Simulation summary

RPBE run on RhAl (CsCl prototype), Σ5 (310)[001] symmetric tilt GB, Nb on Al site, solute concentration at the boundary of 1 atom/0.84 nm² (remark: not checked against measurements) finished: Rice-Wang change in the work of separation per solute atom (negative if embrittling) (solute at its most stable site on either fracture surface) = 0.04 eV
RPBE run on Zn-doped Σ9 (221)[11̄0] symmetric tilt grain boundary of fcc Rh, solute concentration at the boundary of 1 atom/0.87 nm² (remark: only its sign in r2SCAN was checked against measurements) finished: Rice-Wang change in the work of separation per solute atom (negative if embrittling) (solute at its most stable site on either fracture surface) = -0.67 eV
RPBE run on P incorporated on an interfacial Sc lattice site in a commensurate Al₃Sc(111)/Ti(0001) heterostructure, areal solute density 1/0.87 nm⁻², commensurate 1:4 surface cells, θ = 0°, ε(Ti) = -1.6%, -1.6% (remark: the same calculation in r2SCAN missed its lab check; an idealized interface, with no sites tried inside the Ti; the conductor would break within itself first) finished: Rice-Wang change in the work of separation per solute atom (negative if embrittling) (solute on the Ti fracture surface) = -0.23 eV
DFT (r2SCAN) run on Ag impurity at a coherent Ir(111)–Ru(0001) interface, areal solute density 1/0.77 nm⁻², commensurate 1:1 surface cells, θ = 0°, ε(Ru) = 0.5%, 0.5% (remark: this method missed its lab check; an idealized interface, with no sites tried inside the Ru; the conductor would break within itself first) finished: Rice-Wang change in the work of separation per solute atom (negative if embrittling) (solute on the Ru fracture surface) = -1.31 eV, change in the work of separation per area (solute on the Ru fracture surface) = -0.27 J/m²
DFT (PBEsol) run on Sn at the Σ13 (314̄0)[0001] symmetric tilt grain boundary in hcp Ru, solute concentration at the boundary of 1 atom/0.83 nm² (remark: only its sign in r2SCAN was checked against measurements) finished: Rice-Wang change in the work of separation per solute atom (negative if embrittling) (solute at its most stable site on either fracture surface) = -1.91 eV
DFT (PBEsol) run on C1 (CaF2-type) NiSi₂ with W substituted on Ni sites at the Σ11 (113)[11̄0] symmetric tilt grain boundary, solute concentration at the boundary of 1 atom/0.72 nm² (remark: not checked against measurements; the cut leaves faces that lie above the crystal's plain ones) finished: Rice-Wang change in the work of separation per solute atom (negative if embrittling) (solute left where the cleavage finds it) = 1.32 eV
RPBE run on Mn_Si substitutional defect at the coincidence-site interface of B20-type CoSi(001) and Ti-terminated TiN(111), areal solute density 1/1.15 nm⁻², commensurate 6:15 surface cells, θ = 0°, ε(TiN) = 1.5%, -2.4% (remark: the same calculation in r2SCAN missed its lab check; an idealized interface, with no sites tried inside the TiN; the interface was relaxed in a higher electronic state; the conductor would break within itself first) finished: Rice-Wang change in the work of separation per solute atom (negative if embrittling) (solute on the CoSi fracture surface) = 0.21 eV
DFT (PBEsol) run on In impurity at the Mo(110)/bcc-Ta(110) coincidence-site-lattice interface, areal solute density 1/0.63 nm⁻², commensurate 9:8 surface cells, θ = 19.5°, ε(Ta) = 1.1%, 1.1% (remark: the same calculation in r2SCAN missed its lab check; an idealized interface, with no sites tried inside the Ta; an atom of the conductor has entered the other material) finished: Rice-Wang change in the work of separation per solute atom (negative if embrittling) (solute on the Ta fracture surface) = -1.36 eV
RPBE run on zinc at the coincidence-lattice interface of iridium (111) with the titanium-terminated (111) face of TiN, areal solute density 1/1.02 nm⁻², commensurate 16:13 surface cells, θ = 13.9°, ε(TiN) = 0.8%, 0.8% (remark: the same calculation in r2SCAN missed its lab check; an idealized interface, with no sites tried inside the TiN; the conductor would break within itself first) finished: Rice-Wang change in the work of separation per solute atom (negative if embrittling) (solute on the TiN fracture surface) = -0.18 eV
RPBE run on Mn substituting for Si at the coincidence interface of C54 TiSi₂(001) with Ta-terminated WC-type TaN(0001), 1 solute per 1.38 nm², 7:19 surface-cell coincidence, twist 4.2°, TaN strain -1.2% and -1.8%, axes set so that a < b < c (remark: the same calculation in r2SCAN missed its lab check; an idealized interface, with no sites tried inside the TaN; may depend strongly on the coverage; the conductor would break within itself first) finished: Rice-Wang change in the work of separation per solute atom (negative if embrittling) (solute on the TaN fracture surface) = 1.00 eV
DFT (PBEsol) run on interstitial N at the metastable form of the coincidence interface of IrAl(110) with O-terminated α-quartz SiO2(0001), areal solute density 1/1.27 nm⁻², commensurate 10:6 surface cells, θ = 0°, ε(SiO₂) = 1.4%, -0.6% (remark: the same calculation in r2SCAN missed its lab check; an idealized interface, with no sites tried inside the SiO2; the partner has distorted; the clean interface may be only metastable; the conductor would break within itself first; the fracture surfaces are metastable; the bare oxygen-rich face may have a lower form) finished: Rice-Wang change in the work of separation per solute atom (negative if embrittling) (solute on the IrAl fracture surface) = -0.35 eV
DFT (r2SCAN) run on Cl substituting for Cu at the coincidence interface of Al-terminated θ-CuAl2(001) with N-terminated WC-type TaN(0001), one solute atom per 1.08 nm², matched at 3:15 surface cells, rotated by 15°, TaN strained by 0.1% and -3.7% (remark: this method missed its lab check; an idealized interface, with no sites tried inside the TaN; the fracture surfaces are metastable; may depend strongly on the coverage; the conductor would break within itself first) finished: Rice-Wang change in the work of separation per solute atom (negative if embrittling) (solute on the CuAl2 fracture surface) = -1.98 eV, change in the work of separation per area (solute on the CuAl2 fracture surface) = -0.29 J/m²
DFT (PBEsol) run on TaN (WC-type), (112̄2) twin boundary, Cu on Ta site, solute concentration at the boundary of 1 atom/0.84 nm² (remark: not checked against measurements) finished: Rice-Wang change in the work of separation per solute atom (negative if embrittling) (solute left where the cleavage finds it) = 0.18 eV
RPBE run on Cl at the Σ9 (114)[1-10] symmetric tilt grain boundary in bcc W, one solute atom per 0.85 nm² (remark: only its sign in r2SCAN was checked against measurements) finished: Rice-Wang change in the work of separation per solute atom (negative if embrittling) (solute at its most stable site on either fracture surface) = -4.69 eV
r2SCAN+rVV10 run on Ru(0001)/double-layer graphene coincidence interface containing Mn, one solute atom per 0.82 nm², matched at 13:16 surface cells, rotated by 13.9°, graphene strained by -1% and -1% (remark: the same calculation in r2SCAN missed its lab check; an idealized interface, with no sites tried inside the graphene) finished: Rice-Wang change in the work of separation per solute atom (negative if embrittling) (solute on the graphene fracture surface) = 3.76 eV, change in the work of separation per area (solute on the graphene fracture surface) = 0.74 J/m²
DFT (r2SCAN) run on Ga in the Σ5 (001) twist grain boundary of FCC Cu, solute concentration at the boundary of 1 atom/0.64 nm² (remark: only its sign was checked against measurements) finished: Rice-Wang change in the work of separation per solute atom (negative if embrittling) (solute at its most stable site on either fracture surface) = -0.29 eV, change in the work of separation per area (solute at its most stable site on either fracture surface) = -0.07 J/m²